Computed values

bare monoclinic HfO2(-111), ordered monolayer of the phosphonic acid C2H7O3P (R-PO(OH)2 → RPO3H* + H*, R = ethyl, H* on a surface anion) / r2SCAN+rVV10 on rev-vdW-DF2 geometries (remark: this kind of calculation missed its lab check; at one density or more, a proton has passed between the heads, so the equation gives their average form; at one density or more, protons moved, so the layer isn't quite the equation's product) / grafting density that minimizes the energy per molecule (candidates 2.29 and 4.58) 2.29 molecules/nm²
α-quartz SiO2 [P3221], P on Si's site next to a vacancy of O, charge -1, C1 symmetry / RPBE at r2SCAN's lattice / interatomic distance d_P–O from the defect P, averaged over 2 adjacent O atoms 1.691 Å
beta-Si3N4 [P63/m], Ge on Si's site, charge 0 / r2SCAN / N Bader charge averaged over 4 atoms located 1.8 Å from the center of the defect -2.10 e / Si Bader charge averaged over 2 atoms located 2.9 Å from the center of the defect 3.11 e / Si Bader charge averaged over 2 atoms located 3.0 Å from the center of the defect 3.11 e / Bader atomic charge at a single N site (distance to defect centre: 3.1 Å) -2.33 e / Si Bader charge averaged over 4 atoms located 3.1 Å from the center of the defect 3.11 e / Bader atomic charge at a single N site (distance to defect centre: 3.3 Å) -2.33 e
ZnInGaO$_4$ (IGZO) [R3m, No. 160], Cr replacing Ga / r2SCAN / Bader charge on Cr for defect charge state q = +3 2.23 e / Bader charge on Cr for defect charge state q = +2 2.16 e / Bader charge on Cr for defect charge state q = +1 2.05 e / Bader charge on Cr for defect charge state q = 0 1.86 e
hydroxylated wurtzite ZnO(0001) (5.6 bridging OH/nm²), reaction O-H* + HfCl4 → O-HfCl3* + HCl, lateral cell area: 1.08 nm² / r2SCAN+rVV10 (remark: not checked against measurements; other bonds change too; the polar slab has an unscreened field) / energy change of reaction from isolated reactants to adsorbed products -2.97 eV / E(separated products) − E(separated reactants) -2.18 eV / product desorption energy 0.79 eV
amorphous In-Ga-Zn-O (In:Ga:Zn = 2:1:3), Zn atom (bonded to 4 O; 3.63 Å from the defect) at an O vacancy (charge 0; the missing O was bonded to 2 In, 1 Ga and 1 Zn; nearest metals In at 1.9 Å, In at 2.2 Å, Ga at 2.4 Å, Zn at 3.0 Å and Zn at 3.4 Å) / r2SCAN (remark: not checked against measurements; a learned potential made the glass; includes a lasting rearrangement of the glass; with the core hole its sign may differ) / initial-state zinc 1s core-electron binding energy minus its mean value in the film without defects 0.10 eV / change in the atom's initial-state Zn 1s binding energy on introducing the defect 0.06 eV
4H-carborundum [P6$_3$mc, No. 186], pair made of N replacing C and the C vacancy, energetically preferred configuration in each charge state / HSE06 (remark: not checked against measurements) / defect level E(0/-1) − E$_v$, hydrostatic strain with ΔV/V₀ = -1.5% 2.169 eV / defect level E(0/-1) − E$_v$, hydrostatic strain with ΔV/V₀ = +1.5% 2.126 eV / (0/-1) charge transition level above the VBM at -2% biaxial strain in the (001) plane 2.192 eV / thermodynamic transition level (0/-1) relative to the valence band maximum, uniaxial stress along [100] giving -1% strain, energetically preferred orientation 2.081 eV / thermodynamic transition level (0/-1) relative to the valence band maximum, uniaxial stress along [100] giving +1% strain, energetically preferred orientation 2.045 eV
one Ti atom on free-standing monolayer 1H-NbS2 with one S vacancy in the upper face, where it lands from below / rev-vdW-DF2 / Bader charge of Ti 1.39 e / μ_Ti (Hirshfeld) 0.00 μ_B / total magnetisation 0 μ_B / minimum Ti–S separation 2.22 Å / minimum Ti–Nb separation 2.99 Å
sinoite (disilicon dinitride oxide), Ge replacing Si / r2SCAN / shortest Ge–N separation, defect charge -2 1.92 Å / off-center displacement of Ge (charge state -2) 0.45 Å
bare WC(0001), ending in W, inhibitor layer of aniline (bound by aniline → C6H6N* + ½ H2), lateral cell area: 0.88 nm² / rev-vdW-DF2//r2SCAN+rVV10 (remark: r2SCAN+rVV10 missed its lab check on layers' densities and losses; another form of the layer is likelier) / reaction energy per added molecule from 0 to 1.1 per nm² -2.15 eV / reaction energy per added molecule from 1.1 to 2.3 per nm² -1.65 eV / reaction energy per added molecule from 2.3 to 3.4 per nm² -0.43 eV / reaction energy per added molecule from 3.4 to 4.6 per nm² 0.76 eV
CCC adspecies on the Si termination of CoSi$_2$(111) / RPBE//rev-vdW-DF2 (remark: the same calculation in rev-vdW-DF2 missed its lab check; the surface itself rearranges) / reaction energy of formation from gaseous CH$_4$ and gaseous H$_2$ 7.24 eV
(Zn, Hf)-codoped w-AlN with Zn on 8.33% and Hf on 8.33% of cation sites, film orientation (0001), 0% biaxial strain, Al$_{40}$Zn$_4$Hf$_4$N$_{48}$ simulation cell, one quasi-random structure / PBEsol (remark: the same calculation in r2SCAN+rVV10 missed its lab check) / thickness-mode electromechanical coupling coefficient kt² 9.7 %
gaseous GeH2Cl2, name: dichlorogermane / PBE0-D3(BJ)//ωB97X-D3(BJ) / vertical ionisation energy (VIE) 11.12 eV
In_i in amorphous SiO$_2$, Fermi energy at midgap / r2SCAN+rVV10 on r2SCAN geometries (remark: not checked against measurements; a learned potential made the glass) / preferred charge state 1 e
CoCl$_2$(10$\bar{1}$4) facet, reaction CoBr2* → Co vacancy + CoBr2(g) at a top Co atom (originally bonded to 5 Cl), lateral cell area of 1.49 nm² / rev-vdW-DF2//r2SCAN+rVV10 (remark: not checked against measurements) / desorption energy of the volatile etch product 2.15 eV
reaction Al(iPr-amd)I* → AlI* + iPr-amd* on Al/Ni-terminated NiAl(110), iPr-amd: N,N'-diisopropylacetamidinate / optB88-vdW//rev-vdW-DF2 (remark: this method puts whole depositions too far uphill; a bond is so stretched that an adsorbate may be little more than its pieces) / reaction energy for separately adsorbed reactants and products 0.67 eV
bare Ru(0001), reaction HfCp(OMe)3 → C8H13HfO3* + H* (by C-H scission; HfCp(OMe)3 = (cyclopentadienyl)trimethoxohafnium) at a full inhibitor layer of acetylacetone (enol) (bound by Hacac → C5H7O2* + ½ H2; 2.5 per nm²), less one molecule per cell,, 1.57 nm² cell, gas at 10 Pa / transition-state theory on rev-vdW-DF2//r2SCAN+rVV10 (remark: not checked against measurements; an unconfirmed saddle; assumes that the H is carried off; other bonds change too; with estimated vibrations) / base-10 logarithm of the per-site net rate in s⁻¹ at 150 °C, assuming no competing reactions -2.3 / base-10 logarithm of the per-site net rate in s⁻¹ at 250 °C, assuming no competing reactions -3.1 / base-10 logarithm of the per-site net rate in s⁻¹ at 350 °C, assuming no competing reactions -3.5
MoO2Cl2 adsorbed on Mo(321) / rev-vdW-DF2 (remark: some starts fell apart, so it may be short-lived) / ΔZPVE on adsorption 0 eV / Bader net charge Q$_{ads}$ -2.26 e / work function change upon adsorption at one adsorbate per 1.11 nm² 0.22 eV / highest unscaled harmonic adsorbate frequency ω$_{max}$ 529 1/cm
amorphous In-Ga-Zn-O (In:Ga:Zn = 5:1:3), In atom (bonded to 5 O; 3.59 Å from the defect) at an O vacancy holding two H (charge +2; as one H on metal and a hydroxyl; the missing O was bonded to 3 In and 1 Zn; nearest metals In at 2.1 Å, In at 2.1 Å, In at 2.6 Å, Zn at 2.7 Å and In at 3.6 Å) / r2SCAN (remark: not checked against measurements; a learned potential made the glass; includes a lasting rearrangement of the glass; without the cell's charged background, about 0.2 eV higher per unit of positive charge; with the core hole its sign may differ) / initial-state indium 1s core-electron binding energy minus its mean value in the film without defects 0.35 eV / change in the atom's initial-state In 1s binding energy on introducing the defect -0.06 eV
reaction Rh(C2H4)2(Cp)* → Rh(cyclo[CCHCHCHCH])(C2H4)2* + H* on Rh(111) precovered with 1.3 (Cp) per nm², simulation cell of 1.57 nm² in the surface plane / harmonic transition-state theory on rev-vdW-DF2 (remark: this method missed its lab check on clean surfaces' barriers; may be too fast, as any rise to the separated fragments isn't counted) / log10 of the rate constant of the forward reaction in s⁻¹ at 200 °C 8.8 / log10 of the rate constant of the forward reaction in s⁻¹ at 300 °C 9.5 / log10 of the rate constant of the forward reaction in s⁻¹ at 400 °C 10.1
PtAl [P213], randomly placed Al atoms on Pt sites, 6.2 per 100 lattice sites, or 12% of the Pt sites / r2SCAN on PBEsol geometries / N(E$_F$) 0.23 states/(eV atom)
Cu (copper) [Fm$\bar{3}$m, No. 225], unsupported 0.88-nm-thick nanosheet with (110) faces, made, 7 monolayers / r2SCAN (remark: not checked against measurements) / excess energy with respect to bulk at 0 K 0.288 eV per atom / surface excess energy based on nominal area at 0 K 1.79 J m-2
reaction MoO2Br2* + SiCl3* → MoO2Br* + SiBrCl3* on Si-terminated hexagonal MoSi2(10-11) / optB88-vdW//rev-vdW-DF2 (remark: the same calculation in rev-vdW-DF2 missed its lab check; the surface itself rearranges; a lower path, on which other bonds change too, may exist; further bonds break past the saddle) / activation energy E$_a$ (reference: reactants adsorbed separately) 0.94 eV
gas-phase reaction Si(CH3)2(N(CH3)2)2 + cyclo[NHSiH2NHSiH2] → Si(CH3)2(N(CH3)2)(cyclo[NSiH2NHSiH2]) + HN(CH3)2, second reactant: a molecular model of a silazane ring of two Si; surface modeled: silicon nitride / ωB97X-D3(BJ) / length of the first reactant's silicon–nitrogen bond undergoing reaction 1.73 Å / BO_Mayer(Si–N) of the reacting bond in reactant 1 1.09 / Si partial charge in the first reactant (Hirshfeld scheme) 0.43 e
the gas-phase dissociative ionization e⁻ + CF3COMe → CF3CO⁺ + CH3 + 2 e⁻, parent molecule: 1,1,1-trifluoroacetone / PBE0-D3(BJ)//ωB97X-D3(BJ) / 0 K thermochemical threshold energy 12.47 eV
shorted MIM capacitor with a wurtzite ZnO(0001) dielectric and Ir(111) electrodes, thickness = 8 cation planes, misfit strain applied to the fcc Ir electrodes, abrupt interfaces and a single domain assumed / r2SCAN+rVV10 (remark: not checked against measurements) / out-of-plane strain ε$_{zz}$ in the middle of the film (vs. bulk at the same in-plane lattice constants) 0.3 % / bulk-averaged out-of-plane polar cation–anion offset Δz$_{bulk}$ 0.63 Å
gas-phase reaction AlMe2Cl(PMe3) → AlMe2Cl + PMe3 / a collision-limit estimate on ωB97M-V//PBE0-D3(BJ) (remark: not checked against measurements) / log10(k∞,max/s⁻¹) at 200 °C 7.3 / log10(k∞,max/s⁻¹) at 300 °C 9.2 / log10(k∞,max/s⁻¹) at 400 °C 10.5
otherwise H-covered Si(001)-2×1, with one Sb atom in the nearest like top site that isn't bonded to the site, reaction Cl* + H* → HCl(g) (recombinative desorption) at the two atoms of one dimer (Si-Cl and Si-H), no H on Sb, 2.36 nm² cell / HSE06-D3(BJ)//r2SCAN+rVV10 (remark: r2SCAN+rVV10 missed its lab check on barriers; the saddle may be that of another motion) / E$_a$ 2.72 eV / activation energy of the reverse reaction starting from the adsorbed products 0.04 eV / E$_a$,overall incl. desorption (largest energy increase from any state to a later one) 3.03 eV
gas-phase reaction H2O + cyclo[CH2SiH2CH2SiH2] → CH3SiH2CH2SiH2OH, second reactant: a molecular model of a carbosilane ring of two Si; surface modeled: a low-k organosilicate / r2SCAN-D4//ωB97X-D3(BJ) (remark: not checked against measurements) / activation enthalpy ΔH‡ at 298 K for the singlet pathway from isolated reactants 115.5 kJ mol⁻¹
gaseous Al(PH3), name: (phosphine)aluminium / ωB97M-V//ωB97X-D3(BJ) / Al 3p character of the orbital vacated on vertical ionization 74 % / H 1s character of the orbital vacated on vertical ionization 10 % / P 3p character of the orbital vacated on vertical ionization 7 % / contribution from outside the free atoms' occupied shells to the orbital emptied by vertical ionisation 10 % / RMS radius of the vertically ionized orbital 2.1 Å
free pair of neutral yttrium and platinum atoms, lowest-lying state found, classical elastic scattering, repulsive part of the interaction, vs. relative kinetic energy / scalar-relativistic LDA (remark: not checked against measurements) / σ$_{MT}$(E = 100 eV) 4.88 Å² / σ$_{MT}$(E = 300 eV) 3.30 Å² / σ$_{MT}$(E = 1000 eV) 1.94 Å² / σ$_{MT}$(E = 3000 eV) 1.08 Å²
polar orthorhombic (Pca21) ZrO2 with Cr on 6.25% of the cation sites and compensating vacancies on 1.56% of the O sites, stress-free, one quasi-random Zr30Cr2O63 cell / PBEsol (remark: not checked against measurements) / isotropic aggregate bulk modulus, (K$_V$ + K$_R$)/2 196 GPa / modulus of rigidity (Hill average) 94 GPa